Simulation summary

Formula  Symmetry  Theory  Remark  E_form [eV per atom]  experimental value
Ti3Si5Ge  C2, No. 5  DFT (r2SCAN)  -  -0.48  -
Nb4CrN5  I4/m, No. 87  DFT (r2SCAN)  -  -1.08  -
Sc4GeS3  I4/mmm, No. 139  vdW-DF-C09  doubtful: it includes the strain energy of another functional's geometry  -1.92  -
TlSe-type In0.5Ga0.5Se  I4/mcm, No. 140  r2SCAN+SOC  doubtful: it includes the strain energy of another functional's geometry  -0.63  -
ordered Ba1.5Sr0.5MgS2Br2  Amm2, No. 38  PET-MAD-S 1.6 (machine-learned potential)  -  -2.31  -
Si7C  I-42m, No. 121  DFT (PBEsol)  -  0.08  -
CoCu8  I4/mmm, No. 139  DFT (PBEsol)  -  0.08  -
MgCd2Zn2S5  Cm  GAM  doubtful: it includes the strain energy of another functional's geometry  -0.69  -
TiNb5Co4Ni2  Imm2, No. 44  BEEF-vdW  doubtful: it includes the strain energy of another functional's geometry  -0.16  -
Ta3Pd2  I4/mmm, No. 139  LDA+SOC  doubtful: it includes the strain energy of another functional's geometry  -0.29  -
ThZr2O6  C2/m  DFT (LDA)  doubtful: it includes the strain energy of another functional's geometry  -3.93  -
La2PtSi2  C2/m, No. 12  SevenNet-0 (machine-learned potential)  -  -1.02  -
Co2Rh3PtNi2  Cm, No. 8  DFT (PBEsol)  -  0.04  -
TaWCN  P-6m2  r2SCAN+SOC  doubtful: it includes the strain energy of another functional's geometry  -0.61  -
LaPtGe2  Cmcm, No. 63  rev-vdW-DF2  doubtful: it includes the strain energy of another functional's geometry  -0.89  -
Co3Si  Pm-3m  DFT (PBEsol)  -  -0.33  -
Sr3RuC4  C2/m, No. 12  TM  doubtful: it includes the strain energy of another functional's geometry  -0.02  -
Ta6Ni7  R-3m  DFT (PBEsol)  -  -0.29  -
MnCoPdAu6  Cm, No. 8  rVV10  doubtful: it includes the strain energy of another functional's geometry  0.04  -
Ti4Fe5Ga  P4/mmm, No. 123  hybrid DFT (HSE06)  doubtful: it includes the strain energy of another functional's geometry  0.06  -
HfTa4Sb4  I4/m  DFT (r2SCAN)  -  -0.20  -
BaSrSi  F-43m  r2SCAN+SOC  doubtful: it includes the strain energy of another functional's geometry  -0.43  -
trinickel boride  I-42m, No. 121  PET-OMat-S (machine-learned potential)  -  -0.22  Ni3B (orthorhombic, Pnma): formation enthalpy -88.9 kJ/mol (298 K)
Hf2GeN  P63/mmc  hybrid DFT (HSE06)  doubtful: it includes the strain energy of another functional's geometry  -1.14  -